Compound	Case	Method	Remark	avg. reaction energy, zero to current coverage [eV]
Ge(100)-(2×1) with singly H-capped dimer atoms and 12.5 O/nm² adsorbed	reaction O(g) → O(surface), 1.28 nm² slab cell	rev-vdW-DF2//r²SCAN+rVV10	r2SCAN+rVV10 missed its lab check on metals; a rebuilt layer, which a real surface needn't reach	-5.72